La2MnHfO6 (P4/mmm) was studied in GGA-PBE, where its magnetic moment equals 0.29 μB/atom.
Within LDA, ThFe2 (Fd-3m) (at 6 GPa) is found to have a magnetic moment of 0.92 μB/atom.